Simulation summary

Compound	Symmetry	System	Functional	Remark	Result
CaPtAl₂	Cmcm	fixed BaPtAl₂ cell	HSE06	-	DOS near EF (about ±0.2 eV) 0.406 states/eV per atom
Mn₂Pt₃	I4/mmm	-	optB88-vdW	not the ground state	DOS near EF (about ±0.2 eV) 0.681 states/eV per atom; spin polarization near the Fermi level 16.92 %; maximum local spin moment 3.770 μ_B
TaNb3AsP3	Cm	-	PBEsol	-	DOS near EF (about ±0.2 eV) 0.141 states/eV per atom
TiCoCu	I4mm	+2.4% equibiaxial strain in (001)	PBEsol	-	DOS near EF (about ±0.2 eV) 0.797 states/eV per atom; mean Fermi speed 2.018 10⁵ m/s; spin polarization near the Fermi level -16.68 %; maximum local spin moment 0.538 μ_B; direction-averaged in-plane stress σip (positive for tension) 5.740 GPa
Al	Fm-3m	at 5 GPa	PBEsol	-	DOS near EF (about ±0.2 eV) 0.376 states/eV per atom; mean Fermi speed 14.69 10⁵ m/s; ΔH relative to BCC -110.3 meV/atom
L12 VRh₃	-	+0.8% equibiaxial strain in (001)	PBEsol	doubtful: the average over energy may be far from the value at the Fermi level itself, and can even change the other way	DOS near EF (about ±0.2 eV) 0.599 states/eV per atom
Co₂B₃	P6₃/mmc	fixed Ru₂B₃ cell	WC	-	DOS near EF (about ±0.2 eV) 0.766 states/eV per atom
V3Co	Pm-3n	-	LDA	doubtful: the average over energy may be far from the value at the Fermi level itself, and can even change the other way	DOS near EF (about ±0.2 eV) 0.831 states/eV per atom
Pd₄Ag₅	C2/m	-	PBEsol	-	DOS near EF (about ±0.2 eV) 0.358 states/eV per atom
HfTa₃Nb₄	Cmmm	-	PBEsol	-	DOS near EF (about ±0.2 eV) 1.551 states/eV per atom
Nb₂WMo₄	Fmm2	-	LDA	-	DOS near EF (about ±0.2 eV) 0.560 states/eV per atom
WCu₅	Amm2	-4.5% equibiaxial strain in (100)	r2SCAN	-	DOS near EF (about ±0.2 eV) 0.492 states/eV per atom; E(ε) − E(0) 67.38 meV/atom; direction-averaged in-plane stress σip (positive for tension) -21.19 GPa
La₂Co₄InGa₃	P-4m2	-0.5% strain applied along the [001] axis	PBEsol	-	DOS near EF (about ±0.2 eV) 0.648 states/eV per atom; E(ε) − E(0) 0.150 meV/atom; uniaxial tensile stress (negative in compression) -0.445 GPa
Pb₃CdSe₄	P4/mmm	-4.5% strain applied along the [110] axis	PBEsol	-	DOS near EF (about ±0.2 eV) 0.061 states/eV per atom; E(ε) − E(0) 26.82 meV/atom; uniaxial tensile stress (negative in compression) -7.551 GPa
Au3Cu7	C2/m	+2.4% uniaxial strain along [100], other dimensions held	HSE06	-	DOS near EF (about ±0.2 eV) 0.223 states/eV per atom
La₃Cu₂Ga₄	C2/m	-	PBEsol	-	DOS near EF (about ±0.2 eV) 0.614 states/eV per atom; Voigt–Reuss–Hill shear modulus 40.56 GPa; Hill Young's modulus EH 101.7 GPa; polycrystalline Poisson's ratio ν (Hill average) 0.254; speed of sound (longitudinal, polycrystalline) 4.165 km/s; polycrystalline transverse sound velocity 2.392 km/s